Computed values

r²SCAN predicts that wurtzite Al0.67Sc0.33N with Ga on 8.33% of the cation sites ((0001) film at -1% biaxial strain, one quasi-random Al28Sc16Ga4N48 cell, single domain) (remark: the same calculation in r2SCAN+rVV10 missed its lab check) has an effective piezoelectric coefficient d33,f of a clamped film along the film normal of 8.25 pm/V.
LDA gives wurtzite-structure GaN with 8.33% of its cation sites occupied by Gd ((0001) film, biaxial strain ε = +1%, one Ga44Gd4N48 quasirandom cell, no domain walls) (remark: the same calculation in r2SCAN+rVV10 missed its lab check) an effective piezoelectric coefficient d33,f of a clamped film along the film normal of 3.91 pm/V.
GGA-PBEsol gives wurtzite-structure Al0.67Sc0.33N with 16.7% of its cation sites occupied by Ga ((0001) film, biaxial strain ε = -3%, one Al24Sc16Ga8N48 quasirandom cell, no domain walls) (remark: the same calculation in r2SCAN+rVV10 missed its lab check) an effective piezoelectric coefficient d33,f of a clamped film along the film normal of 4.75 pm/V.
GGA-PBEsol predicts that wurtzite AlN with oxygen substituted on 6.25% of anion sites and a compensating cation-vacancy concentration of 2.08% of cation sites ((0001) film at 0% biaxial strain, Al47N45O3 cell, single domain) (remark: the same calculation in r2SCAN+rVV10 missed its lab check) has an effective piezoelectric coefficient d33,f of a clamped film along the film normal of 4.63 pm/V.
LDA predicts that wurtzite-structure Al0.75Sc0.25N with 8.33% of its cation sites occupied by B ((0001) film, biaxial strain ε = -3%, one Al32Sc12B4N48 quasirandom cell, no domain walls) (remark: the same calculation in r2SCAN+rVV10 missed its lab check) has an effective piezoelectric coefficient d33,f of a clamped film along the film normal of 5.90 pm/V.
r2SCAN+rVV10 gives Ca-doped polar orthorhombic ZrO2 (Pca2₁) with Ca on 3.12% of cation sites and charge-compensating vacancies on 1.56% of O sites (film orientation (111), biaxial strain +3%, alloy model: one Zr31CaO63 SQS, domain state: single, tensor axes: 1 = long axis, 3 = P direction from the fluorite reference) (remark: not checked against measurements) an effective piezoelectric coefficient d33,f of a clamped film along the film normal of 5.53 pm/V.
GGA-PBEsol gives wurtzite-structure Al0.75Sc0.25N with 16.7% of its cation sites occupied by La ((0001) film, biaxial strain ε = 0%, one Al28Sc12La8N48 quasirandom cell, no domain walls) (remark: the same calculation in r2SCAN+rVV10 missed its lab check) an effective piezoelectric coefficient d33,f of a clamped film along the film normal of 11.07 pm/V.
GGA-PBEsol predicts that Y-doped polar orthorhombic ZrO2 (Pca2₁) with Y on 6.25% of cation sites and charge-compensating vacancies on 1.56% of O sites (film orientation (111), biaxial strain -1%, alloy model: one Zr30Y2O63 SQS, domain state: single, tensor axes: 1 = long axis, 3 = P direction from the fluorite reference) (remark: not checked against measurements) has an effective piezoelectric coefficient d33,f of a clamped film along the film normal of -2.54 pm/V.
LDA gives wurtzite AlN with La on 8.33% of the cation sites ((0001) film at -1% biaxial strain, one quasi-random Al44La4N48 cell, single domain) (remark: the same calculation in r2SCAN+rVV10 missed its lab check) an effective piezoelectric coefficient d33,f of a clamped film along the film normal of 4.29 pm/V.
LDA gives wurtzite-structure AlN with 33.3% of its cation sites occupied by Y ((0001) film, biaxial strain ε = 0%, one Al32Y16N48 quasirandom cell, no domain walls) (remark: the same calculation in r2SCAN+rVV10 missed its lab check) an effective piezoelectric coefficient d33,f of a clamped film along the film normal of 10.62 pm/V.
GGA-PBEsol gives wurtzite GaN with Mg on 16.7% of the cation sites and Zr on 16.7% of the cation sites ((0001) film at 0% biaxial strain, one quasi-random Ga32Mg8Zr8N48 cell, single domain) (remark: the same calculation in r2SCAN+rVV10 missed its lab check) an effective piezoelectric coefficient d33,f of a clamped film along the film normal of 7.81 pm/V.
r2SCAN+rVV10 predicts that wurtzite-structure ZnO with 8.33% of its cation sites occupied by Ca ((0001) film, biaxial strain ε = -3%, one Zn44Ca4O48 quasirandom cell, no domain walls) (remark: this method missed its lab check) has an effective piezoelectric coefficient d33,f of a clamped film along the film normal of 4.02 pm/V.
GGA-PBEsol gives w-Al0.75Sc0.25N with 6.25% Hf and 2.08% compensating vacancies on the cation sublattice ((0001) film, biaxial strain ε = 0%, one Al32Sc12Hf3N48 quasirandom cell, no domain walls) (remark: the same calculation in r2SCAN+rVV10 missed its lab check) an effective piezoelectric coefficient d33,f of a clamped film along the film normal of 15.24 pm/V.
LDA predicts that polar orthorhombic (Pca21) HfO2 with Ca on 6.25% of the cation sites and compensating vacancies on 3.12% of the O sites ((001) film at +2% biaxial strain, one quasi-random Hf30Ca2O62 cell, single domain, axis 1 the long one and 3 along the polarization as counted from fluorite) (remark: not checked against measurements) has an effective piezoelectric coefficient d33,f of a clamped film along the film normal of -5.05 pm/V.
r²SCAN gives polar orthorhombic (Pca21) HfO2 with Gd on 6.25% of the cation sites and compensating vacancies on 1.56% of the O sites ((111) film at +2% biaxial strain, one quasi-random Hf30Gd2O63 cell, single domain, axis 1 the long one and 3 along the polarization as counted from fluorite) (remark: not checked against measurements) an effective piezoelectric coefficient d33,f of a clamped film along the film normal of -0.74 pm/V.
LDA gives orthorhombic Pca2₁ HfO2 ((111) thin film under +3% epitaxial strain, equal biaxial, single-domain, Cartesian 1 along the longest lattice vector, 3 along +P with fluorite as the zero of polarization) (remark: not checked against measurements) an effective piezoelectric coefficient d33,f of a clamped film along the film normal of 0.24 pm/V.
r2SCAN+rVV10 gives Y-doped polar orthorhombic HfO2 (Pca2₁) with Y on 6.25% of cation sites and charge-compensating vacancies on 1.56% of O sites (film orientation (001), biaxial strain +3%, alloy model: one Hf30Y2O63 SQS, domain state: single, tensor axes: 1 = long axis, 3 = P direction from the fluorite reference) (remark: not checked against measurements) an effective piezoelectric coefficient d33,f of a clamped film along the film normal of -8.26 pm/V.
LDA gives Sr-doped polar orthorhombic Hf0.5Zr0.5O2 (Pca2₁) with Sr on 3.12% of cation sites and charge-compensating vacancies on 1.56% of O sites (film orientation (001), biaxial strain -3%, alloy model: one Zr16Hf15SrO63 SQS, domain state: single, tensor axes: 1 = long axis, 3 = P direction from the fluorite reference) (remark: not checked against measurements; functionals disagree widely) an effective piezoelectric coefficient d33,f of a clamped film along the film normal of -2.24 pm/V.
r2SCAN+rVV10 predicts that oxygen-deficient ferroelectric o-phase ZrO2 (Pca2_1), uncompensated, O-site vacancy fraction 1.56% ((001) thin film biaxially strained by -2%, Zr32O63 simulation cell, single-domain state, x_1 along the long axis, x_3 along P measured from fluorite) (remark: not checked against measurements) has an effective piezoelectric coefficient d33,f of a clamped film along the film normal of -3.13 pm/V.
r²SCAN predicts that Mg and Zr co-doped wurtzite AlN (8.33% and 8.33% of cation sites, respectively) ((0001) film, biaxial strain ε = -3%, one Al40Mg4Zr4N48 quasirandom cell, no domain walls) (remark: the same calculation in r2SCAN+rVV10 missed its lab check) has an effective piezoelectric coefficient d33,f of a clamped film along the film normal of 3.25 pm/V.
r2SCAN+rVV10 predicts that Hf0.5Zr0.5O2 in the polar orthorhombic Pca2_1 structure with V replacing 12.5% of the cations and 3.12% of the cation sites left empty for charge compensation (stress-free, one Zr14Hf13V4O64 SQS, monodomain, 1 = long axis, 3 = polarization direction with fluorite as the nonpolar reference) (remark: not checked against measurements) has an effective d33,f of a film clamped by its substrate, along c of -11.39 pm/V.
LDA gives Ba-doped polar orthorhombic ZrO2 (Pca2₁) with Ba on 6.25% of cation sites and charge-compensating vacancies on 3.12% of O sites (film orientation (111), biaxial strain -2%, alloy model: one Zr30Ba2O62 SQS, domain state: single, tensor axes: 1 = long axis, 3 = P direction from the fluorite reference) (remark: not checked against measurements) an effective piezoelectric coefficient d33,f of a clamped film along the film normal of -8.80 pm/V.
r²SCAN gives polar orthorhombic ZrO2 with Sn substituting for 18.8% of the cations (stress-free, one Zr26Sn6O64 SQS, monodomain, 1 = long axis, 3 = polarization direction with fluorite as the nonpolar reference) (remark: not checked against measurements) an effective d33,f of a film clamped by its substrate, along c of -7.14 pm/V.
r²SCAN gives Zn and Hf co-doped wurtzite AlN (8.33% and 8.33% of cation sites, respectively) ((0001) film, biaxial strain ε = -1%, one Al40Zn4Hf4N48 quasirandom cell, no domain walls) (remark: the same calculation in r2SCAN+rVV10 missed its lab check) an effective piezoelectric coefficient d33,f of a clamped film along the film normal of 4.33 pm/V.
r2SCAN+rVV10 gives Mg and Hf co-doped wurtzite AlN (8.33% and 8.33% of cation sites, respectively) ((0001) film, biaxial strain ε = +1%, one Al40Mg4Hf4N48 quasirandom cell, no domain walls) (remark: this method missed its lab check) an effective piezoelectric coefficient d33,f of a clamped film along the film normal of 7.82 pm/V.
GGA-PBEsol predicts that wurtzite-structure GaN with 50% of its cation sites occupied by Sc ((0001) film, biaxial strain ε = 0%, one Ga24Sc24N48 quasirandom cell, no domain walls) (remark: the same calculation in r2SCAN+rVV10 missed its lab check) has an effective piezoelectric coefficient d33,f of a clamped film along the film normal of 19.70 pm/V.
LDA predicts that wurtzite-structure GaN with 16.7% of its cation sites occupied by Gd ((0001) film, biaxial strain ε = -1%, one Ga40Gd8N48 quasirandom cell, no domain walls) (remark: the same calculation in r2SCAN+rVV10 missed its lab check) has an effective piezoelectric coefficient d33,f of a clamped film along the film normal of 3.39 pm/V.
r2SCAN+rVV10 gives polar orthorhombic (Pca21) HfO2 with Si on 6.25% of the cation sites ((001) film at +1% biaxial strain, one quasi-random Hf30Si2O64 cell, single domain, axis 1 the long one and 3 along the polarization as counted from fluorite) (remark: not checked against measurements; the polar phase is strongly distorted) an effective piezoelectric coefficient d33,f of a clamped film along the film normal of -4.99 pm/V.
GGA-PBEsol gives wurtzite AlN with Zn on 8.33% of the cation sites and Si on 8.33% of the cation sites ((0001) film at +3% biaxial strain, one quasi-random Al40Zn4Si4N48 cell, single domain) (remark: the same calculation in r2SCAN+rVV10 missed its lab check) an effective piezoelectric coefficient d33,f of a clamped film along the film normal of 8.10 pm/V.
r2SCAN+rVV10 predicts that Zn-doped polar orthorhombic ZrO2 (Pca2₁) with Zn on 3.12% of cation sites and charge-compensating vacancies on 1.56% of O sites (film orientation (111), biaxial strain -2%, alloy model: one Zr31ZnO63 SQS, domain state: single, tensor axes: 1 = long axis, 3 = P direction from the fluorite reference) (remark: not checked against measurements) has an effective piezoelectric coefficient d33,f of a clamped film along the film normal of -4.08 pm/V.
HSE gives polar orthorhombic Hf0.5Zr0.5O2 with Ti substituting for 18.8% of the cations (stress-free, one Hf13Zr13Ti6O64 SQS, monodomain, 1 = long axis, 3 = polarization direction with fluorite as the nonpolar reference) (remark: not checked against measurements) an effective d33,f of a film clamped by its substrate, along c of -7.62 pm/V.
r²SCAN predicts that wurtzite GaN with In on 8.33% of the cation sites ((0001) film at +2% biaxial strain, one quasi-random Ga44In4N48 cell, single domain) (remark: the same calculation in r2SCAN+rVV10 missed its lab check) has an effective piezoelectric coefficient d33,f of a clamped film along the film normal of 3.03 pm/V.